{"formula": "Ba9Cd4Sb8Te", "sg": "Imm2, no. 44", "xc": "HSE06", "theoretical E_gap [eV]": 1.1}
{"formula": "Fe3GeTe2 (FGT)", "sg": "P63/mmc, no. 194", "xc": "r2SCAN", "compression modulus [GPa]": 39}
{"formula": "LiGe(211) surface", "sg": "P4/mmm, no. 123", "xc": "r2SCAN", "work function φ [eV]": 3.8}
{"formula": "Mg3CdPo4", "sg": "P-43m", "case": "temperature: 300", "xc": "Boltzmann equation in PET-MAD, on a structure that the potential relaxed and DFT didn't", "average κ_L at 300 K (MLIP, BTE) [W/m-K]": 6.32, "lattice thermal conductivity along the most conductive direction at 300 K from the Boltzmann transport equation with a machine-learned potential [W/m-K]": 6.32, "lattice thermal conductivity along the least conductive direction at 300 K (BTE, machine-learned potential) [W/m-K]": 6.32, "MLIP-based Boltzmann-transport lattice thermal conductivity anisotropy (highest/lowest direction) at 300 K": 1.00, "direction-averaged LTC in the isotopically pure limit at 300 K (MLP-based phonon BTE) [W/m-K]": 6.34, "average phonon linewidth-to-frequency ratio at 300 K from the Boltzmann transport equation with a machine-learned interatomic potential [%]": 1.39}
{"formula": "ZnPt2S3", "sg": "I-4m2, no. 119", "xc": "HSE06", "theoretical smallest valence-to-conduction band separation at the same k-point [eV]": 2.45, "theoretical E_g (with SOC) [eV]": 1.94, "mass density [g/cc]": 8.00, "energy relative to competing phases [meV/atom]": 61}
{"formula": "ZrTiCN", "sg": "R3m, no. 160", "case": "spin-orbit: if heavy", "xc": "r2SCAN", "r2SCAN resistivity of a square wire of width 8 nm at 300 K, including any spin-orbit correction [μΩ cm]": 28.9}
{"formula": "MgAs2", "sg": "Pna21, no. 33", "xc": "r2SCAN+rVV10", "volume [A^3/atom]": 27}
{"formula": "Li3ScTiV3Co5Ge5", "sg": "Imm2, no. 44", "xc": "r2SCAN+rVV10", "magnetization M [μ_B/atom]": 0.0}
{"formula": "Sc4Sb3Se(201) surface", "sg": "Cmmm, no. 65", "xc": "r2SCAN", "work function φ [eV]": 3.8}
{"formula": "LiAlSi3C4", "sg": "Pmn21, no. 31", "xc": "r2SCAN", "ΔE_f [eV per atom]": -0.1}
{"formula": "CoNi(01-15) surface", "sg": "R-3m, no. 166", "xc": "r2SCAN", "specific surface energy [J/m^2]": 2.5}
{"formula": "AcTaO4", "sg": "Pbca, no. 61", "xc": "r2SCAN", "magnetization M [μ_B/atom]": 0.0}
{"formula": "LiVO3 (lithium metavanadate)", "sg": "R3c, no. 161", "xc": "a switching path (energies and Berry phases in r2SCAN)", "intrinsic coercive field [MV/cm]": 24.1}
{"formula": "MoAlB4", "sg": "P6/mmm, no. 191", "xc": "r2SCAN", "compression modulus [GPa]": 244}
{"formula": "Ru2FeSi", "sg": "Fm-3m", "case": "(211) surface", "xc": "r2SCAN", "work function φ [eV]": 4.4}
{"formula": "LuS2(001) surface", "sg": "C2/m, no. 12", "xc": "r2SCAN+rVV10", "ionization potential [eV]": 6.3}